Simulation summary

clean (110) facet of W, reaction Mo(C6H6)2 → C12H11Mo* + H* (by C-H scission), lateral cell area 1.13 nm², under 10 Pa of gas by transition-state theory on r2SCAN+rVV10 (remark: this method missed its lab check on sticking probabilities; crowded by its periodic images) → log10(k_−1/s⁻¹) for the reverse step at 250 °C 1.0
SiO2 on Si(110), Si atom (bonded to 4 Si at 2.36 to 2.64 Å; 2.1 Å from the defect's centre; 6.9 Å into the Si from the interface) at a Si vacancy (charge -2; 6.7 Å into the Si from the interface) in a stack by hybrid DFT (HSE06) (remark: one small model of the interface) → ground-state IAO charge of Si -0.11 e
amorphous InGaZnO4 (cooled at 270 K/ps), O atom (bonded to 1 Ga and 3 Zn; 2.64 Å from the defect) at an O vacancy holding one H (charge -1; as H on metal; the missing O was bonded to 1 In, 1 Ga and 2 Zn; nearest metals Zn at 1.8 Å, In at 2.0 Å, Ga at 2.2 Å, Zn at 2.3 Å and In at 3.4 Å) by LAK on r2SCAN geometries (remark: such values missed their lab check; a learned potential made the glass; it may ionize in a larger cell; metals trap two of the electrons, and in HSE06 such forms are almost never as stable as charge +1; includes a lasting rearrangement of the glass) → C_Q(¹⁷O) -2.08 MHz
uncovered (0001) face of cobalt, surface Co atom (bonded to 9 Co, and to Si of the adsorbate; 0.1 Å below the adsorbate-free surface's top heavy atom) beside reacted Si2Cl6 (split into Cl3Si2 (on Co) and 3 × Cl (on Co)), coverage 1.19 × 10¹⁴ cm⁻² by PBEsol ΔSCF on r2SCAN+rVV10 geometries (remark: its lab check passed, but had no case like this; its calibration, in a metal, may not carry over; other products may be lower; about the mean of a spin-split line) → Co 2p3/2 core-level binding energy relative to EF (calibrated against one experimental peak) 778.27 eV
amorphous SiO2 with 4.1 OH per nm², reaction [C4H12NSi]* + Ru(PhEt)(Et-chd) → [C4H12NSi]Ru(PhEt)* + Et-chd (Ru(PhEt)(Et-chd) = (1-ethyl-1,4-cyclohexadiene)(ethylbenzene)ruthenium) at a full inhibitor layer of bis(dimethylamino)dimethylsilane (bound by SiMe2(NMe2)2 + H* → SiC4H12N* + C2H7N; 2.1 per nm²), less one molecule per cell,, 1.45 nm² cell, gas at 10 Pa by transition-state theory on optB88-vdW//r2SCAN+rVV10 (remark: not checked against measurements; a spectator ligand has slipped on or left its metal; from a constrained structure, not a true saddle; one patch of a glass that a learned potential made; the reference layer relaxed to a lower form; the slab has a lower form; the true top may be higher; with estimated vibrations) → log10[k(250 °C)/s⁻¹] for the adsorbed precursor state reacting -22.9
rutile (TiO₂), aluminum interstitial defect (Alᵢ) by DFT (r2SCAN) → minimum Al–O interatomic distance in charge state +3 1.77 Å, minimum Al–O interatomic distance in charge state +2 1.78 Å
the reactant complex of the gas-phase reaction HfI4 + Si(OSiH3)3 → HfI3 + SiI(OSiH3)3, doublet; second reactant: a molecular model of an E′ centre, which is a threefold Si with an unpaired electron; surface modeled: silica by ωB97X-D3(BJ) → Hf-I internuclear distance for the bond broken in going from reactants to products 2.66 Å, Mayer bond index of the Hf-I bond that the reaction cleaves 1.17, distance between the Si and I atoms that become bonded in the reaction 3.45 Å, Mayer bond order of the Si–I bond formed in the reaction 0.06
PH3 adsorbed on Al/Rh-terminated RhAl(110) by optB88-vdW//rev-vdW-DF2 (remark: the same calculation in rev-vdW-DF2 missed its lab check on binding energies) → G_ads (harmonic), 10 Pa, 200 °C -0.36 eV, G_ads (harmonic), 10 Pa, 300 °C -0.14 eV, G_ads (harmonic), 10 Pa, 400 °C 0.09 eV
Cu₂O(100) with 5.6 bridging OH/nm² (model of native copper oxide), reaction [C4H9O3P]H* + MoCl5 → [C4H9O3P]MoCl4* + HCl at a full inhibitor layer of butylphosphonic acid (bound by BuPO3H2 + OH* → PC4H10O3* + H2O; 5.6 per nm²), less one molecule per cell,, slab cell with a surface area of 1.43 nm² by optB88-vdW//r2SCAN+rVV10 (remark: not checked against measurements; the reference layer relaxed to a lower form) → overall reaction energy, separated reactants to separated products 0.95 eV
monoclinic ZrO2 in P21/c, interstitial Zr, charge -1, spin 1/2, about C1 symmetry, nucleus: Zr with 7 O at 2.04 to 2.29 Å, 3.37 Å from the atom with the most spin by DD-PBE0 on HSE06 geometries (remark: hardly checked against measurements for such a metal; much of the isotropic part may be the PAW potential's error; the isotropic part is numerically unsure by about 3 MHz; the orbital term is left out, and may be large; the isotropic part lacks core polarization) → ⁹¹Zr isotropic hyperfine coupling constant -10.7 MHz
(2×1) phase of Cl-covered Ge(001), reaction Si (second layer) + Ge (top layer) → Si (top layer) + Ge (second layer) (direct exchange between the top two layers; the two bonded atoms swap places directly, with no adatom or vacancy to help), lateral cell area of 2.56 nm² by RPBE//r2SCAN+rVV10 (remark: not checked against measurements) → reaction energy -0.33 eV
bare Cu(111) vs. hydroxylated m-ZrO₂(1̄11), σ(μ-OH) = 4.5 nm⁻², initial uptake of HfCl4 after the inhibitor butylphosphonic acid (100 Pa; a layer with a one-molecule gap in each cell wherever it stays), precursor partial pressure 10 Pa by transition-state theory on optB88-vdW//r2SCAN+rVV10 (no better than guessing on published processes) (remark: r2SCAN+rVV10 missed its lab check on sticking probabilities; first steps on ideal surfaces, not a film's selectivity; this approach missed its lab check on selectivity; uptake on Cu(111) is rough; uptake on ZrO2 is rough) → log10(R_Cu(111)/R_ZrO₂) for uptake at 150 °C -7.7, log10(R_Cu(111)/R_ZrO₂) for uptake at 250 °C -6.3, log10(R_Cu(111)/R_ZrO₂) for uptake at 350 °C -5.3
β-Ga2O3 (C2/m) with Cl on 2.78% of the O sites (1.6×10²¹ cm⁻³), periodic array of neutral dopants, site beside 3 Ga (1 of them tetrahedral), at the undoped r2SCAN lattice, site symmetry m, no spin-orbit coupling by TASK on r2SCAN geometries (remark: the same calculation in HSE06 missed its lab check) → optical mass for E ∥ a in the rigid-band model of the undoped crystal at matched electron density 0.517 m₀, m*_opt along b (rigid-band model of the undoped host at the same electron density) 0.482 m₀, optical mass m*_opt normal to the ab plane (undoped host, rigid bands, same electron concentration) 0.480 m₀
single H₂O molecule on freestanding graphene with a pore formed by removing one six-carbon ring and substituting O for the 6 edge atoms by HSE06-D3(BJ) on r2SCAN+rVV10 geometries (remark: r2SCAN+rVV10 missed its lab check on the few such cases measured) → adsorption energy E_ads in the physisorbed state (negative when bound) -0.270 eV
alpha-GeSe, ruthenium on the germanium site (RuGe) by r2SCAN+rVV10 with HSE06 band edges (remark: a charge may not be stable; such peaks were too low in GaN) → vertical emission energy for radiative hole capture by the -1 state 0.50 eV
freestanding corundum-type Al₂O₃ (α phase, R3̄c) nanosheet with (011̄2) faces and a thickness of 8 cation layers, Miller indices referred to a 4.8 × 4.8 × 13.0 Å cell, under -2% biaxial strain, clean surfaces by r2SCAN+rVV10 (remark: not checked against measurements; the k-mesh can miss a band edge) → depth of the bulk conduction band minimum below the mean vacuum level of the two faces -0.18 eV
Zr₂CuGe₄ in Cmcm, at the r2SCAN equilibrium geometry, lattice constants ordered c < a < b by hybrid DFT (HSE06) → Sharvin conductance per unit area through the (001) plane 0.370 ×10¹⁵ S/m², Sharvin conductance per unit area through the (100) plane 0.400 ×10¹⁵ S/m², Sharvin conductance per unit area through the (010) plane 0.177 ×10¹⁵ S/m², Sharvin conductance per unit area through the (110) plane 0.398 ×10¹⁵ S/m², Sharvin conductance per unit area through the (101) plane 0.348 ×10¹⁵ S/m², Sharvin conductance per unit area through the (011) plane 0.369 ×10¹⁵ S/m²
amorphous In-Ga-Zn-O (In:Ga:Zn = 5:1:3), O atom (neighbours Ga at 1.81 Å (which has 4 O), Zn at 1.93 Å (4 O), In at 2.08 Å (5 O); 2.86 Å from the defect) at an O vacancy holding one H (charge +1; as H on metal; the missing O was bonded to 2 In, 1 Ga and 1 Zn; nearest metals Ga at 2.0 Å, In at 2.3 Å, In at 2.5 Å, Zn at 2.5 Å and In at 3.4 Å) by DFT (r2SCAN) (remark: such values missed their lab check; a learned potential made the glass) → C_Q(¹⁷O) 4.52 MHz, ηQ 0.28
bare TiN(100) slab, reaction [C4H10O3P]* + Ru(tmm)(CO)3 → [C4H10O3P]Ru(tmm)(CO)2* + CO (Ru(tmm)(CO)3 = tricarbonyl(trimethylenemethane)ruthenium) at a full inhibitor layer of butylphosphonic acid (bound by BuPO3H2 → PC4H10O3* + ½ H2; 5.6 per nm²), less one molecule per cell,, slab cell with a surface area of 1.78 nm² by rev-vdW-DF2//r2SCAN+rVV10 (remark: not checked against measurements; from a constrained structure, not a true saddle) → apparent activation energy relative to the separated reactants 3.86 eV, activation energy from the adsorbed state 4.30 eV
gas-phase dissociative electron attachment e⁻ + AsMe2(NHMe) → AsMe2 + NHMe⁻ by PBE0-D3(BJ)//ωB97X-D3(BJ) (remark: not checked against measurements) → thermochemical threshold Eth(0 K) 2.28 eV
bare NiAl(110), surface Al atom (bonded to 6 Ni and 2 Al, and to F of the adsorbate; 0.3 Å above the adsorbate-free surface's top heavy atom) beside adsorbed atomic F, coverage 1.08 per nm² by RPBE ΔSCF on r2SCAN+rVV10 geometries (remark: its lab check passed, but had no case like this; its calibration, in a metal, may not carry over) → Al 2p3/2 core-level binding energy relative to EF (calibrated against one experimental peak) 72.65 eV
4H-SiC, lithium interstitial defect (Liᵢ), 4H phase, 1 × 10^20 cm^-3 of defects with charge +1, ignoring scattering by free carriers, mean over crystal directions by PBEsol (partly with r2SCAN force constants) + T-matrix and Boltzmann transport (remark: the same calculation in r2SCAN missed its lab check on dopants that give free carriers; the defect's scattering is probably a little low) → phonon heat conductivity at a temperature of 200 K 684 W/m·K, phonon heat conductivity at a temperature of 400 K 228 W/m·K, phonon heat conductivity at a temperature of 600 K 138 W/m·K
Ge(100)-(2×1), with one OH and one H on each dimer, and every OH on the same side of the row, reaction O-H* + GaMe3 → O-GaMe2* + CH4 (first ligand exchange), 1.28 nm² cell by transition-state theory on RPBE//r2SCAN+rVV10 (remark: r2SCAN+rVV10 missed its lab check on barriers) → log10 of the reaction rate per free site in s⁻¹ from the gas at 1 Torr and 100 °C -12.8, log10 of the reaction rate per free site in s⁻¹ from the gas at 1 Torr and 200 °C -10.2, log10 of the reaction rate per free site in s⁻¹ from the gas at 1 Torr and 300 °C -8.4, log10 of the reaction rate per free site in s⁻¹ from the gas at 1 Torr and 400 °C -7.2
In2O3 (Ia-3) with Sb on 6.25% of the In sites (1.9×10²¹ cm⁻³), periodic array of neutral dopants, site beside 6 O, at the undoped r2SCAN lattice, site symmetry -3 by DFT (r2SCAN) (remark: not checked against measurements) → interatomic distance from Sb averaged over its first nearest neighbors (1NN) 2.226 Å, Sb displacement from the substitutional site 0.00 Å, average bond length of the replaced host atom before doping 2.183 Å